First-principles data

Q: What does DD-RSH-CAM give for La on Zn's site in MgZn7Se8 (F-43m) (an ordered alloy, on the 4b site with 4 Se neighbours at a mean 2.47 Å)?
A: The distance between La and its nearest neighbor Se in the +1 charge state is 2.79 Å and the magnitude of the La displacement from its lattice site for defect charge +1 is 0.63 Å.